Simulation summary

Mg3GeSbN5 (P21, #4) by HSE06 -> calculated lowest direct bandgap 2.77 eV